Computed values

## monoclinic ZrO2, Be-on-Zr substitution, most favourable atomic arrangement for each defect charge
hybrid DFT (HSE06) results
remark: not checked against measurements
minimum eigenvalue of the elastic dipole tensor P(q = -2), electron chemical potential at the VBM (positive for a defect that expands the host): -1.8 eV
elastic dipole P_mid (intermediate eigenvalue, positive for outward expansion of the crystal), charge -2, E_F = VBM: 0.4 eV
largest eigenvalue of the defect force-dipole tensor at charge -2, with the Fermi level at the valence band edge (positive when the defect expands the lattice): 10.1 eV

## zinc-blende SiGe (F-43m), P on Ge's site next to a vacancy of Si, an ordered alloy, in its lowest form at each charge
hybrid DFT (HSE06) results
remark: the spin is unsure; not checked against measurements
minimum eigenvalue of the elastic dipole tensor P(q = -1), electron chemical potential at the VBM (positive for a defect that expands the host): -13.5 eV
elastic dipole P_mid (intermediate eigenvalue, positive for outward expansion of the crystal), charge -1, E_F = VBM: -13.5 eV
largest eigenvalue of the defect force-dipole tensor at charge -1, with the Fermi level at the valence band edge (positive when the defect expands the lattice): -1.5 eV

## alpha-quartz SiO2, Ga-on-Si substitution, most favourable atomic arrangement for each defect charge
DD-r2SCAN results
remark: the supercell may bias an open shell's anisotropy; not checked against measurements
minimum eigenvalue of the elastic dipole tensor P(q = +1), electron chemical potential at the VBM (positive for a defect that expands the host): -1.4 eV
elastic dipole P_mid (intermediate eigenvalue, positive for outward expansion of the crystal), charge +1, E_F = VBM: 2.0 eV
largest eigenvalue of the defect force-dipole tensor at charge +1, with the Fermi level at the valence band edge (positive when the defect expands the lattice): 3.7 eV

## α-MoSi2, Ta-on-Mo substitution
RPBE results
remark: not checked against measurements
lowest eigenvalue of the elastic dipole tensor (positive for lattice expansion): 2.8 eV
median of the three elastic dipole tensor eigenvalues (positive when the crystal tends to expand): 2.8 eV
highest principal component of the elastic dipole tensor, P_max (positive for expansion of the host): 7.0 eV

## α-Al2O3, complex of a F-on-O substitution and a N-on-O substitution, most favourable atomic arrangement for each defect charge
DFT (r2SCAN) results
remark: the pair may not be bound; not checked against measurements
minimum eigenvalue of the elastic dipole tensor P(q = +2), electron chemical potential at the VBM (positive for a defect that expands the host): 3.6 eV
elastic dipole P_mid (intermediate eigenvalue, positive for outward expansion of the crystal), charge +2, E_F = VBM: 5.4 eV
largest eigenvalue of the defect force-dipole tensor at charge +2, with the Fermi level at the valence band edge (positive when the defect expands the lattice): 20.8 eV

## 4H-SiC (P63mc), interstitial F next to interstitial F, in its lowest form at each charge
hybrid DFT (HSE06) results
remark: the pair may not be bound; not checked against measurements
minimum eigenvalue of the elastic dipole tensor P(q = -2), electron chemical potential at the VBM (positive for a defect that expands the host): 22.0 eV
elastic dipole P_mid (intermediate eigenvalue, positive for outward expansion of the crystal), charge -2, E_F = VBM: 22.1 eV
largest eigenvalue of the defect force-dipole tensor at charge -2, with the Fermi level at the valence band edge (positive when the defect expands the lattice): 33.0 eV

## cuprite (Cu2O), H interstitial defect, most favourable atomic arrangement for each defect charge
DD-r2SCAN results
remark: not checked against measurements
minimum eigenvalue of the elastic dipole tensor P(q = +1), electron chemical potential at the VBM (positive for a defect that expands the host): 2.5 eV
elastic dipole P_mid (intermediate eigenvalue, positive for outward expansion of the crystal), charge +1, E_F = VBM: 3.9 eV
largest eigenvalue of the defect force-dipole tensor at charge +1, with the Fermi level at the valence band edge (positive when the defect expands the lattice): 4.4 eV

## bixbyite In2O3 (Ia-3), interstitial F, in its lowest form at each charge
DD-r2SCAN results
remark: the supercell may bias an open shell's anisotropy; not checked against measurements
lowest eigenvalue of the elastic dipole tensor in charge state 0 (positive for lattice expansion): 5.0 eV
middle principal value of the elastic dipole tensor P_ij at q = 0 (positive = expands the crystal): 9.7 eV
largest eigenvalue of the defect force-dipole tensor at charge 0 (positive when the defect expands the lattice): 13.0 eV

## orthorhombic HfO2 (Pca21), complex of a Ti-on-Hf substitution and the O self-interstitial, most favourable atomic arrangement for each defect charge
DD-r2SCAN results
remark: not checked against measurements
minimum eigenvalue of the elastic dipole tensor P(q = -2), electron chemical potential at the VBM (positive for a defect that expands the host): -2.6 eV
elastic dipole P_mid (intermediate eigenvalue, positive for outward expansion of the crystal), charge -2, E_F = VBM: 7.4 eV
largest eigenvalue of the defect force-dipole tensor at charge -2, with the Fermi level at the valence band edge (positive when the defect expands the lattice): 18.4 eV

## beta-Si3N4 (P63/m), complex of an Al-on-Si substitution and a vacant N site, most favourable atomic arrangement for each defect charge
DD-r2SCAN results
remark: not checked against measurements
lowest eigenvalue of the elastic dipole tensor in charge state 0 (positive for lattice expansion): -4.2 eV
middle principal value of the elastic dipole tensor P_ij at q = 0 (positive = expands the crystal): 0.0 eV
largest eigenvalue of the defect force-dipole tensor at charge 0 (positive when the defect expands the lattice): 3.8 eV

## MgO (Fm-3m), Li on Mg's site next to a vacancy of Mg, in its lowest form at each charge
DD-r2SCAN results
remark: the pair may not be bound; the supercell may bias an open shell's anisotropy; not checked against measurements
minimum eigenvalue of the elastic dipole tensor P(q = -2), electron chemical potential at the VBM (positive for a defect that expands the host): 3.6 eV
elastic dipole P_mid (intermediate eigenvalue, positive for outward expansion of the crystal), charge -2, E_F = VBM: 5.8 eV
largest eigenvalue of the defect force-dipole tensor at charge -2, with the Fermi level at the valence band edge (positive when the defect expands the lattice): 6.8 eV

## fcc Cu, complex of Pt at a substitutional site and a single vacancy, in the energetically most favorable arrangement on its migration route
DFT (PBEsol) results
remark: this method missed its lab check
lowest eigenvalue of the elastic dipole tensor (positive for lattice expansion): -0.4 eV
median of the three elastic dipole tensor eigenvalues (positive when the crystal tends to expand): 0.4 eV
highest principal component of the elastic dipole tensor, P_max (positive for expansion of the host): 0.7 eV